Computed values

the gas-phase dissociation MnCl(CO)3⁺ → Mn(CO)3 + Cl⁺ was studied in ωB97M-V//ωB97X-D3(BJ) (remark: not checked against measurements; far from the other functionals), where its dissociation energy at 0 K equals 10.42 eV. A C atom (bonded to 2 H, C and Ru; one of 2 alike) of intact adsorbed tricarbonyl(2,3-dimethylbutadiene)ruthenium on bare TiN(100) (coverage 0.86 per nm²) was studied in r²SCAN ΔSCF on r²SCAN+rVV10 geometries (remark: its lab check passed, but had no case like this; the hole is probably overscreened in this small cell; a charge-transfer final state, so the main line may lie higher), where its core-level C 1s binding energy (from the Fermi level, calibrated to one measured line) equals 284.40 eV. Within r2SCAN, Mo self-diffusion along the Σ19 (116)[1-10] symmetric tilt grain boundary in bcc Mo (remark: this method missed its lab check) is found to have a migration barrier of the Mo vacancy (along [1-10]) of 0.58 eV, a migration barrier of the Mo vacancy (along [33-1]) of 2.11 eV and a migration barrier of the Mo self-interstitial (along [1-10]) of 0.74 eV. Within scalar-relativistic MP2, the B + Hf system (two neutral atoms in free space) (lowest electronic state found, classical scattering by the repulsive part of the potential, by centre-of-mass energy) (remark: not checked against measurements; less sure, as one determinant describes the pair poorly) is found to have a momentum-transfer cross section (at 100 eV) of 2.47 Å², a momentum-transfer cross section (at 300 eV) of 1.45 Å², a momentum-transfer cross section (at 1000 eV) of 0.697 Å² and a momentum-transfer cross section (at 3000 eV) of 0.318 Å². the La + Hg system (two neutral atoms in free space) (lowest electronic state found, spin-unrestricted) was studied in scalar-relativistic r²SCAN, where its expectation value of S² (1.5 Å apart) equals 0.76, its expectation value of S² (1.6 Å apart) equals 0.76, its expectation value of S² (1.8 Å apart) equals 3.76, its expectation value of S² (2 Å apart) equals 3.76, its expectation value of S² (2.2 Å apart) equals 3.76 and its expectation value of S² (2.4 Å apart) equals 3.76. Within HSE06 on r²SCAN geometries, an O atom (bonded to 2 In and 2 Ga; 2.57 Å from the defect) at an O vacancy holding one H (charge +1; as H on metal; the missing O was bonded to 2 Ga and 1 Zn; nearest metals Ga at 1.9 Å, Zn at 1.9 Å, Ga at 2.4 Å, Ga at 2.4 Å and Ga at 3.4 Å) in amorphous In-Ga-Zn-O (In:Ga:Zn = 2:1:1) (remark: such values missed their lab check; a learned potential made the glass) is found to have a quadrupole coupling C_Q of ¹⁷O of 1.74 MHz. gaseous AsEt2 (name: diethylarsenic) was studied in binary-encounter-Bethe (BEB) theory on Hartree-Fock orbitals with an ωB97M-V threshold (remark: not checked against measurements), where its total electron-impact ionization cross section at 8 eV equals 0.0552 Å², its total electron-impact ionization cross section at 10 eV equals 0.505 Å², its total electron-impact ionization cross section at 12 eV equals 1.31 Å², its total electron-impact ionization cross section at 15 eV equals 2.84 Å², its total electron-impact ionization cross section at 20 eV equals 6.24 Å² and its total electron-impact ionization cross section at 30 eV equals 11.1 Å². One Kr atom in amorphous Si<sub>36</sub>F<sub>8</sub>O<sub>68</sub> representing fluorosilicate glass (SiOF) with 7 at.% F (at one cell's lowest site, centred 3.07 Å from the nearest atom of the undisturbed glass, closest contact Kr to F 3.13 Å) was studied in rev-vdW-DF2 on r²SCAN+rVV10 geometries (remark: not checked against measurements; the glass is a bond-switching model), where its solution energy (from the free gas, negative if bound) equals -0.28 eV. An O atom (bonded to 4 In at 2.12 to 2.30 Å) in amorphous In-Ga-Zn-O (In:Ga:Zn = 4:1:1) (defect-free, quenched sample 4) was studied in HSE06 on r²SCAN geometries (remark: such values missed their lab check; a learned potential made the glass), where its quadrupole coupling C_Q of ¹⁷O equals -1.49 MHz. the reaction Ru(cymene)(chd)* → Ru(cyclo[C(C(CH3)2)CHCHC(CH3)CHCH])(chd)* + H* on Ru(0001) (chd: 1,3-cyclohexadiene, cymene: p-cymene) was studied in r²SCAN+rVV10//rev-vdW-DF2 (remark: this method puts whole depositions too far uphill; a bond is so stretched that an adsorbate may be little more than its pieces), where its reaction energy (each species adsorbed separately) equals -2.47 eV. Within r²SCAN+rVV10, Y/F co-substituted polar orthorhombic HfO<sub>2</sub>, Y at 3.12% of the cation sublattice and F at 1.56% of the anion sublattice (stress-free, one quasi-random Hf31YO63F cell, uniform polarization reversal through the tetragonal structure) is found to have a volume per cation site (at the transition state) of 33.31 Å³ and a calculated band gap (at the transition state) of 5.22 eV. Within PBEsol ΔSCF on r²SCAN geometries, a Hf atom (bonded to 1 F at 2.02 Å and 5 O at 2.02 to 2.19 Å; bonded to the added F; 3.1 Å into the monoclinic HfO2(010) from the electrode's outer plane) at F on O's site (1.6 Å into the monoclinic HfO2(010) from the electrode's outer plane) in a stack of monoclinic HfO2(010) between TiN(001) electrodes with 7.5 more O per nm² (remark: atoms' shifts narrowly missed their lab check; one small model of the interface; the frozen core made Hf's shifts 21% too large in test molecules) is found to have a core-level Hf 4f binding-energy shift (relative to the same atom without the defect) of 0.43 eV, an initial-state part of the Hf 4f shift (relative to the same atom without the defect) of 0.37 eV and a final-state (screening) part of the Hf 4f shift (relative to the same atom without the defect) of 0.06 eV. Cl substituting for Al at the coincidence interface of Al-terminated θ-CuAl2(001) with Ti(0001) (substituting on the most open Al site, one solute atom per 1.08 nm², matched at 3:15 surface cells, rotated by 15°, Ti strained by 0.1% and -3.6%) was studied in r2SCAN (remark: not checked against measurements; an idealized interface, with no sites tried inside the Ti; the partner has distorted; the host has moments that may be an artifact; the interface was relaxed in a higher electronic state), where its segregation energy from a substitutional site in bulk CuAl2 (negative if bound) equals -1.50 eV. Within optB88-vdW//rev-vdW-DF2, Co/Si-terminated CoSi<sub>2</sub>(110) with adsorbed SiHN(CH<sub>3</sub>)<sub>2</sub> (remark: the same calculation in rev-vdW-DF2 missed its lab check) is found to have a formation energy (against CH4(g), NH3(g), SiH4(g) and H2(g)) of 0.48 eV. the reaction CoO(tmeda)* → Co(tmeda)* + O* on Co(0001) (tmeda: tetramethylethylenediamine) was studied in harmonic transition-state theory on RPBE//rev-vdW-DF2, where its log10 of the forward rate constant in s⁻¹ (200 °C) equals 11.2, its log10 of the forward rate constant in s⁻¹ (300 °C) equals 11.4, its log10 of the forward rate constant in s⁻¹ (400 °C) equals 11.6 and its log10 of the backward rate constant in s⁻¹ (300 °C, per site at unit coverages) equals 10.4. A Hf atom (in a molecule with no bond to the surface; bonded to 3 N and 5 C) of intact adsorbed HfCp(NMe2)3 on a-SiO<sub>2</sub> with OH coverage of 4.1 nm⁻² (coverage 0.69 per nm²) was studied in r²SCAN+rVV10 (remark: one small patch, and a learned potential made the glass; the surface is metastable, as it has a lower form; at best metastable, as a reacted form is lower), where its shortest bond length Hf-N equals 2.02 Å, its longest bond length Hf-N equals 2.10 Å, its shortest bond length Hf-C equals 2.50 Å, its longest bond length Hf-C equals 2.52 Å and its height above the adsorbate-free surface's top heavy atom equals 2.2 Å.